First-principles data

Q: What does MS0 give for the (100) surface of In5GaP6 (space group C2) (12.3 Å film)?
A: The computed smallest direct gap is 1.592 eV.

Task: estimate the DFT (r2SCAN) result for Cu2MgSSe3Si(010) surface (space group Cm, monoclinic) (7.9 Å thick film).
Answer: computed smallest direct gap 2.131 eV

Task: estimate the DFT (r2SCAN) result for a 2D slab of cobalt(III) chloride (CoCl3) (space group P-31m, trigonal) (2 ML).
Answer: computed smallest direct gap 1.748 eV

Task: estimate the optB88-vdW result for CGe3Si(010) surface (space group Cm, monoclinic) (3.7 Å thick film).
Answer: computed smallest direct gap 0.924 eV

Q: What does hybrid DFT (HSE06) give for OsSbTe (space group P2_1/c, monoclinic)?
A: The computed smallest direct gap is 1.797 eV.

Q: What does hybrid DFT (HSE06) give for Se6SnSr5(010) surface (space group C2/m, monoclinic) (19.6 Å thick film)?
A: The computed smallest direct gap is 2.585 eV.

Q: What does r2SCAN+SOC give for Cl3FrTl2 (space group I4/mmm, tetragonal)?
A: The computed smallest direct gap is 3.325 eV.

Task: estimate the hybrid DFT (HSE06) result for IrLiSbSc (space group F-43m, cubic).
Answer: computed smallest direct gap 1.553 eV and hole mass (harmonic mean over directions) 0.275 m_e